First-principles data

According to DFT (PBEsol), Zr$_2$As$_3$PS$_{12}$ (Pm) has an electron effective mass of 0.78 m_e.
According to DFT (PBE), Ge$_2$HfSi$_3$N$_8$ (Pm) has an electron effective mass of 0.43 m_e.
According to DFT (r2SCAN), Sn$_3$S$_2$Se$_4$ (C2/m) has an electron effective mass of 0.36 m_e.
At the DFT (PBEsol) level, NaLiVBiO$_6$ (R3) (remark: doubtful) shows an electron effective mass of 0.60 m_e.
At the DFT (PBEsol) level, ordered Ba$_{0.25}$Sr$_{0.75}$FI (I4mm) shows an electron effective mass of 0.34 m_e.
According to BLYP+D3, a 2D slab of ZnPS$_3$ (C2/m) (2 layers thick) has an electron effective mass of 0.26 m_e.
According to DFT-LDA, Li3P (P6/mmm) has an electron effective mass of 0.38 m_e.
At the DFT (PBE) level, a 2D slab of HgSbSe$_3$ shows an electron effective mass of 0.14 m_e.
According to DFT (PBEsol), ordered Sn$_{0.75}$Ge$_{0.25}$O$_2$ (I$\bar{4}$2m) has an electron effective mass of 0.14 m_e.
At the DFT-LDA level, ordered In$_{0.5}$Al$_{0.5}$N (Pmc2$_1$) shows an electron effective mass of 0.19 m_e.
At the DFT (PBE) level, Ga$_5$AlP$_5$N (Cm) (remark: doubtful: the gap is so narrow that the bands may be inverted) shows an electron effective mass of 0.11 m_e.
At the revPBE+D3(BJ) level, delafossite silver indium oxide (R$\bar{3}$m) shows an electron effective mass of 0.28 m_e.
At the DFT (r2SCAN) level, LaYZr$_2$O$_7$ (Imma) shows an electron effective mass of 0.82 m_e.
At the WC level, ScInSi$_2$O$_7$ (C2) shows an electron effective mass of 0.53 m_e.
At the DFT-LDA level, sodium trisulfide (Na$_2$S$_3$) (Cmc2$_1$) (remark: doubtful) shows an electron effective mass of 0.52 m_e.
At the PBE+D3(BJ) level, ordered Bi$_3$SbSe$_{0.5}$S$_{0.5}$Te$_5$ (P1) (remark: doubtful: the gap is so narrow that the bands may be inverted) shows an electron effective mass of 0.13 m_e.